First-principles data

HSE12 run on HgTeSe2, Sb substituting for Se in a sheet, 1 in 24 finished: calculated largest spacing between adjacent energy levels near the Fermi level = 1.829 eV, calculated energy of the lowest unoccupied state relative to the highest occupied state = 0.581 eV, net μ_spin per cell = 1 Bohr magnetons, largest single-site spin moment (m_max) = 0.140 Bohr magnetons
HSE06 hybrid DFT run on Rh3Sn4(100) surface (C2/m, no. 12), 6.3 Å thick (remark: doubtful) finished: work function = 4.23 eV
DFT (PBEsol) run on ordered ScTe0.5Se0.5 (P-6m2, no. 187) finished: volume = 22.1 Å3/atom
PET-MAD-S 1.6 (machine-learned potential) run on ordered W1.5Mo1.5Al(10-10) surface (R32, no. 155), 10.1 Å thick finished: specific surface energy = 3.14 J/m2
PET-MAD-S 1.6 (machine-learned potential) run on Y3C2 (P-3m1, no. 164) finished: volume = 21.0 Å3/atom
WC run on Ca3PdAl3Ge2 (P-62m) (remark: doubtful) finished: D(E) averaged from about 0.2 eV below to about 0.2 eV above EF = 0.408 states/eV per atom
r2SCAN meta-GGA run on Sr2Cu6As5 (I4/mmm, no. 139), neutral Cu vacancy (4-fold site), 26-site supercell finished: D(E) averaged from about 0.4 eV below to about 0.4 eV above EF = 0.261 states/eV per atom
r2SCAN+D3(BJ) run on Hf3S2Se3Te (Cm, no. 8), two-dimensional crystal, 2 ML finished: calculated bandgap = 0.45 eV